Computed values

Q: What does PW91 give for GaInNAs in R3m, #160 (uniaxial strain ε = +1% along [0001])?
A: The electronic density of states near the Fermi level (within about 0.2 eV) is 0.115 states/eV per atom.

Q: What does DFT-PBEsol give for Nb2Zr3N5 in R-3m, #166?
A: The electronic density of states near the Fermi level (within about 0.2 eV) is 0.372 states/eV per atom.